LDA gives InSb3Te6 (Pm) a ΔE_mix vs. R-3m In2Te3 and R-3m Sb2Te3 of 2.197 meV/atom. r2SCAN+D4 gives In3SbTe6 (Pm) (remark: doubtful: it includes the strain energy of another functional's geometry) a ΔE_mix vs. R-3m In2Te3 and R-3m Sb2Te3 of -11.29 meV/atom.